First-principles data

Compound & Case & Functional & Remark & Isotropic hyperfine parameter a(⁶⁹Ga) [MHz] & b(⁶⁹Ga) (axial hf term, A∥ = a + 2b) [MHz] \\
\hline
gallium mononitride & Mn-N pair (Mn$_\text{Ga}$–N$_\text{i}$), charge -1, spin 2, about Cs symmetry, nucleus: Ga with 4 N at 1.85 to 1.94 Å, 3.36 Å from the atom with the most spin, mean of 2 alike & DD-PBE0 on HSE06 geometries & the isotropic part lacks core polarization & 15.2 & 1.00 \\